Calculated properties

DD-r2SCANH with spin-orbit coupling predicts that La3BN4 in R-3c, No. 167 has a smallest vertical gap relative to the band gap Eg, both from DD-r2SCANH of 0.00 eV.
r2SCAN+U+rVV10 predicts that Co2WCl7 in P2/c has a ρ of 3.49 g/cc.
r2SCAN+rVV10 gives Ta2S4I in P-3m1, No. 164 a formation energy from the elements of -1.0 eV atom⁻¹.
r2SCAN+U gives Al2VF9 in P-3m1, No. 164 a calculated minimum direct band gap of 1.88 eV.
PBEsol+DMFT at 600 K predicts that FeMoI5 in Cmme (double counting: following, kelvin: 600) has a relative DMFT spectral weight of the magnetic ions at the poorer gap edge (taken as 0 for no gap or a gap set by a wide band) of 0.0 %.
r2SCAN+rVV10 gives Cs2SiN2 in Ibam, No. 72 (treated as non-magnetic) a V/N of 22 Å³ per atom.
r2SCAN predicts that CuBS2 in Pna2_1, No. 33 has a net magnetization of 0.0 Bohr magnetons per atom.
AFQMC on cohesion (with the RPA's size correction) gives NaAlSiO4 in I-4 an AFQMC atomization energy per atom of 5.94 eV atom⁻¹ and a fraction of the cohesive energy due to electron correlation of 29 %.
PBE+D3 gives PBr3 in Pnma, No. 62 a ρ of 3.48 g/cc. As measured, it has a density of 3.47 g/cm³ (from unit cell).
r2SCAN with independent particles and HSE06's gap gives Ba3GaSnH5 in R3m, No. 160 (gap: HSE06, wavelength: 589, thickness: 500) an IPA optical dielectric constant of 7.46.
HSE06 gives Rb2Te3 in Cmc2_1, No. 36 a calculated minimum direct band gap of 1.26 eV.
HSE06 gives PtIrSbTe2 in Pna21 a calculated E_gap of 0.0 eV.